We ran r²SCAN+rVV10 on Zr2S(010) surface (Pnnm) and found that its surface energy per unit area is 1.74 J m⁻².
We ran r²SCAN+rVV10 on the (103) surface of Hf4AgHg (P4/mmm) and found that its surface energy per unit area is 1.97 J m⁻².
When CuGaSi2As4(103) surface (I-42m) is calculated with r²SCAN, the surface energy per unit area is 0.81 J m⁻².
When the (012) surface of PbGa2S4 (Fddd) is calculated with r²SCAN+rVV10, the surface energy per unit area is 0.51 J m⁻².
When the (0001) surface of ErCl2 (P63/mmc) is calculated with r²SCAN+D4, the surface energy per unit area is 0.08 J m⁻².
When Li11CuMo6O24(01-1) surface (P1) is calculated with r²SCAN, the surface energy per unit area is 0.43 J m⁻².
We ran r²SCAN on Rb2PdH4(112) surface (P4_2/mnm) and found that its surface energy per unit area is 0.22 J m⁻².
When Zr4NbSi4(031) surface (Pnma) is calculated with r²SCAN, the surface energy per unit area is 2.04 J m⁻².
When NdCuO3(100) surface (Pbcm) is calculated with r²SCAN, the surface energy per unit area is 1.01 J m⁻².
We ran r²SCAN+rVV10 on La3MgO(110) surface (Pm-3m) and found that its surface energy per unit area is 1.24 J m⁻².
When Na2Ba9Sn3O4(100) surface (Cmmm) is calculated with r²SCAN+rVV10, the surface energy per unit area is 0.68 J m⁻².
We ran r²SCAN on the (101) surface of YAgS2 (Pnma) (remark: perhaps lowered by a distortion) and found that its surface energy per unit area is 0.57 J m⁻².
We ran r²SCAN on the (130) surface of La2SiO3S2 (I4/m) and found that its surface energy per unit area is 0.82 J m⁻².
When Ti6ZnAl(0001) surface (P-6m2) is calculated with r²SCAN, the surface energy per unit area is 1.95 J m⁻².
We ran r²SCAN on CaYAlTiO6(100) surface (Pc) and found that its surface energy per unit area is 1.52 J m⁻².
When the (10-10) face of LiFeO2 (lithium iron dioxide) (P6_3mc) is calculated with r²SCAN, the surface energy per unit area is 1.00 J m⁻².
We ran r²SCAN on the (110) surface of Cu2HgSiSeS3 (Cm) and found that its surface energy per unit area is 0.42 J m⁻².
We ran r²SCAN on Zr15WN16(10-11) surface (P-6m2) and found that its surface energy per unit area is 1.83 J m⁻².
When the (11-22) surface of Ba24Ir(BO3)8P7 (P-3m1) is calculated with r²SCAN, the surface energy per unit area is 0.65 J m⁻².
When scheelite lutetium lithium fluoride(101) surface is calculated with r²SCAN, the surface energy per unit area is 0.72 J m⁻².
When Cu2NiSi(001) surface (P4/nmm) (NSP calculation) is calculated with r²SCAN, the surface energy per unit area is 1.49 J m⁻².
When PdIn14Ge6S28(100) surface (P-1) is calculated with r²SCAN, the surface energy per unit area is 0.26 J m⁻².
When RhPtSb(210) surface (Pnma) is calculated with r²SCAN, the surface energy per unit area is 1.14 J m⁻².
We ran r²SCAN+rVV10 on CsTh2As2P(01-13) surface (P3m1) and found that its surface energy per unit area is 0.73 J m⁻².
We ran r²SCAN on pyrochlore gadolinium stannate(110) surface and found that its surface energy per unit area is 2.04 J m⁻².
We ran r²SCAN+D4 on ThGeSe3(10-3) surface (P2_1/m) and found that its surface energy per unit area is 0.24 J m⁻².
When Rh8CdZn7Sb8(101) surface (Immm) is calculated with r²SCAN+rVV10, the surface energy per unit area is 1.12 J m⁻².
We ran r²SCAN on Zr2TiSi(210) surface (P4_2/n) and found that its surface energy per unit area is 1.89 J m⁻².
We ran r²SCAN on La6Cu5Sb8(112) surface (I-4) and found that its surface energy per unit area is 0.92 J m⁻².
We ran r²SCAN+rVV10 on the (100) surface of Li2Mg3F8 (P43212) and found that its surface energy per unit area is 0.43 J m⁻².
We ran r²SCAN on the (111) face of NiGe2 (nickel digermanide) (P4/mbm) (alternate slab termination, spin-restricted) and found that its surface energy per unit area is 0.86 J m⁻².
We ran r²SCAN on Co2FeAl(111) surface (P4/mmm) and found that its surface energy per unit area is 2.53 J m⁻².